First-principles data

PdMgRbCl₆ (C2)
functional: r2SCAN+rVV10
local magnetic moment on Pd: 0.54 Bohr magnetons

NiCu₂AgCl₆ (P1̄)
functional: r2SCAN+U
local magnetic moment on Ag: -0.07 Bohr magnetons
local magnetic moment on Cu: -0.26 Bohr magnetons
local magnetic moment on Ni: 1.66 Bohr magnetons

Bi2PuO4Cl (P4/mmm)
functional: r2SCAN
local magnetic moment on Pu: 4.32 Bohr magnetons

FeLi₃P₈O₂₄ (C2)
functional: r2SCAN+U
local magnetic moment on Fe: 4.09 Bohr magnetons